PET-OMat-S (machine-learned potential) gives 2H-GaSb an average volume per atom of 30.0 Å^3/atom.
SCAN gives a sheet of PbI2 (remark: doubtful: it includes the strain energy of another functional's geometry) a formation energy of -0.82 eV/atom.
PBE+D3(BJ) predicts that a sheet of Sb2Se3 (two layers, parallel, Se over Sb) has a bilayer binding energy of 0.350 J/m2.
r²SCAN+D3(BJ) predicts that ordered WSSe0.75Te0.25 (Pm, No. 6) has a hole effective mass mh* harmonically averaged over directions of 0.794 m0.
PET-OMAD-S (machine-learned potential) predicts that Mg3Sb2As2P2 (Cmm2, No. 35) (1 + 1 superlattice) has a Debye characteristic temperature from elastic data of 179.8 K.
rev-vdW-DF2 gives GeZnO2 (P4mm, No. 99) (remark: doubtful) a hole effective mass mh* harmonically averaged over directions of 0.882 m0.
LDA gives a sheet of ScSbTe3 (two layers, turned 180°, Te over a deeper Te) (remark: doubtful) an electron affinity (EA) of 3.53 eV.
PET-OMat-S (machine-learned potential) gives CoPdPtNi2 (Pm, No. 6) (1 + 1 superlattice) an average volume per atom of 12.9 Å^3/atom.